Simulation summary

Q: What does HSE06 + SOC give for the junction between In0.5625Ga0.4375As and In0.4375Al0.4375Ga0.125As0.8125Sb0.1875 grown on InP(001)?
A: The electron barrier from the first layer into the second is 0.525 eV, the hole barrier from the first layer into the second is 0.0203 eV, the calculated first layer's gap is 0.601 eV and the calculated second layer's gap is 1.15 eV.

Q: What does r²SCAN+rVV10 with HSE06 band edges give for Al(111) (Fm-3m) on InAs(110) (F-43m) (remark: this method failed a lab check: a barrier's change between two metals on one substrate)?
A: The electron barrier is -0.427 eV and the hole barrier is 0.718 eV.
In the lab, Al on InAs shows a Schottky barrier for holes of 0.38 eV ((110) face, 80 K, p-type, atomically clean or etched surface).